First-principles data

When the reaction Ru(Me-amd)(CO)2* → Ru(Me-amd)(CO)* + CO* on Ru(10-11) (Me-amd: N,N'-dimethylacetamidinate) is calculated with harmonic transition-state theory on r2SCAN+rVV10//rev-vdW-DF2 (remark: the same calculation in rev-vdW-DF2 missed its lab check on barriers; close to its periodic image, so may depend on the cell's size), the log10 of the reverse reaction rate per site in s⁻¹ at unit coverages and 300 °C is 7.3.